* YMg11Ni [C2/m]: r2SCAN product of resistivity and electron mean free path along the least favourable axis 16.2 ×10⁻¹⁶ Ω m²